Simulation summary

[DFT-r2SCAN] Zr2CuZn [Fm-3m, #225]: calculated density = 7.23 g/cc, decomposition energy (negative if stable) = 59 meV/atom, cohesive energy of the solid = 4.37 eV atom⁻¹
[DFT-r2SCAN] YZnGe [P-6m2, #187]: calculated density = 6.20 g/cc, decomposition energy (negative if stable) = 27 meV/atom, D(EF) = 0.38 per eV per atom
[r2SCAN+rVV10] TlInS2-II [R-3m]: calculated density = 6.69 g/cc, decomposition energy (negative if stable) = -27 meV/atom, cohesive energy of the solid = 3.50 eV atom⁻¹
[DFT-r2SCAN] Ba2DyTaO6 [I4/m]: calculated density = 7.85 g/cc, decomposition energy (negative if stable) = -86 meV/atom
[DFT-r2SCAN] Ca2HgBiAs [Cmc21, #36]: calculated density = 6.63 g/cc, decomposition energy (negative if stable) = 8 meV/atom, cohesive energy of the solid = 2.84 eV atom⁻¹, D(EF) = 0.00 per eV per atom
[r2SCAN+rVV10] BaAlSiH [P3m1, #156]: calculated density = 3.83 g/cc, cohesive energy of the solid = 3.84 eV atom⁻¹
[r2SCAN+rVV10] potassium metasilicate [Cmcm, #63]: calculated density = 2.63 g/cc, cohesive energy of the solid = 5.09 eV atom⁻¹; vs expt.: K2SiO3 (orthorhombic): density = 2.417 g/cm³
[r2SCAN+rVV10] CsGaPb2 [P4/mmm, #123]: calculated density = 5.96 g/cc, decomposition energy (negative if stable) = 112 meV/atom, cohesive energy of the solid = 2.65 eV atom⁻¹
[r2SCAN+D3] BaCdCl4 [I41/a, #88]: calculated density = 3.68 g/cc, decomposition energy (negative if stable) = 27 meV/atom
[r2SCAN+U] CoSnF6 [R-3, #148]: calculated density = 4.52 g/cc, decomposition energy (negative if stable) = -73 meV/atom
[DFT-r2SCAN] 6R-calcium digermanide [R-3m, #166]: calculated density = 4.39 g/cc, decomposition energy (negative if stable) = -52 meV/atom, cohesive energy of the solid = 3.84 eV atom⁻¹, D(EF) = 0.11 per eV per atom
[DFT-r2SCAN] Nb3Pt4Sn4 [Pmm2, #25]: calculated density = 10.53 g/cc, cohesive energy of the solid = 5.54 eV atom⁻¹, D(EF) = 0.39 per eV per atom
[DFT-r2SCAN] KCu3S2 [C2/m, #12]: calculated density = 4.50 g/cc, cohesive energy of the solid = 3.66 eV atom⁻¹; vs expt.: density = 4.46 g/cm³ (CsAg3S2 type, X-ray density, X-ray diffraction)
[r2SCAN+rVV10] Hg2CdBr6 [C222, #21]: calculated density = 5.62 g/cc, cohesive energy of the solid = 1.95 eV atom⁻¹
[DFT-r2SCAN] B2 OsAl: calculated density = 13.40 g/cc, decomposition energy (negative if stable) = 30 meV/atom, cohesive energy of the solid = 6.30 eV atom⁻¹, D(EF) = 0.62 per eV per atom; vs expt.: density = 13.288 g/cm³ (X-ray)
[DFT-r2SCAN] anti-Th3P4-type Y4Sb3: calculated density = 6.10 g/cc, decomposition energy (negative if stable) = 38 meV/atom, cohesive energy of the solid = 4.63 eV atom⁻¹, D(EF) = 0.58 per eV per atom
[DFT-r2SCAN] LaAl2Si2 [P-3m1]: calculated density = 3.80 g/cc, decomposition energy (negative if stable) = -6 meV/atom, cohesive energy of the solid = 4.55 eV atom⁻¹, D(EF) = 0.36 per eV per atom
[DFT (LDA)] vanadium dioxyfluoride [Cc, #9]: calculated density = 3.70 g/cc
[r2SCAN+D4] bismuth bromide [Immm, #71]: calculated density = 5.32 g/cc, decomposition energy (negative if stable) = 42 meV/atom; vs expt.: BiBr3 (P21/c): density = 5720 kg/m³, or 5.72 g/cm³ (298 K)
[DFT-r2SCAN] Ba(N3)Cl [P21/m, #11]: calculated density = 3.67 g/cc, decomposition energy (negative if stable) = 17 meV/atom, cohesive energy of the solid = 4.62 eV atom⁻¹
[DFT-r2SCAN] cesium trifluoride [Pa-3, #205]: calculated density = 3.27 g/cc, decomposition energy (negative if stable) = 26 meV/atom, cohesive energy of the solid = 2.38 eV atom⁻¹
[r2SCAN+rVV10] Zn3Ge2Te5 [P3m1, #156]: calculated density = 5.84 g/cc, decomposition energy (negative if stable) = 36 meV/atom, cohesive energy of the solid = 2.88 eV atom⁻¹
[optB86b-vdW] MgAl2Sb2Se4 [P-3m1, #164]: calculated density = 4.38 g/cc, decomposition energy (negative if stable) = 55 meV/atom
[DFT-r2SCAN] ScRh3B2 [P6/mmm, #191]: calculated density = 8.28 g/cc, decomposition energy (negative if stable) = 21 meV/atom, cohesive energy of the solid = 6.17 eV atom⁻¹, D(EF) = 0.37 per eV per atom